We ran r2SCAN+rVV10 on SnTaO3F (Pc) and found that its mean atomic volume is 15.6 Å³/atom.
When rhombohedral Li4SrSb2 (R-3m) is calculated with HSE, the calculated band-gap energy is 1.17 eV.
We ran r²SCAN on trigonal Lu2Rh3Cd (P-3m1) and found that its calculated band-gap energy is 0.00 eV.
We ran r2SCAN+U on rhombohedral NiMnF6 (R-3) and found that its maximum magnetic moment on an individual atom is 2.56 μB, its μ0M is 0.64 T and its energy advantage of parallel spin alignment over the best alternative arrangement is 5 meV per magnetic atom. As measured, it has a saturation moment per atom of 0.569 μB (LiSbF6 type, 4.2 K, magnetization vs 1/H).
When CsCuSe (Cmcm) is calculated with HSE, the formation enthalpy is -0.84 eV per atom.
When Janus SnSeS (P3m1) is calculated with r2SCAN+rVV10, the calculated Kane energy EP of the lowest direct interband transition is 0.33 eV.
When hexagonal Ba6HgSn2 (P-62m) is calculated with GGA-PBE, the magnetic moment per atom is 0.00 Bohr magnetons per atom.
When monoclinic K5Ti3O6F5 (P2_1) is calculated with r2SCAN+rVV10, the total (electronic + ionic) dielectric constant is 29.6.
We ran HSE on tetragonal RbZn4P3 (P4/mmm) and found that its calculated band-gap energy is 0.95 eV.
We ran r²SCAN on NaAu5Ga3 (C2) and found that its mean atomic volume is 21.4 Å³/atom.
When Na2MgSnTe4 (I-42m) is calculated with r2SCAN+rVV10, the formation enthalpy is -0.70 eV per atom.
When MoCo2Al2Ge3 (P-1) is calculated with r2SCAN, from the Fermi surface, the mean plasma energy ħω_p is 1.69 eV.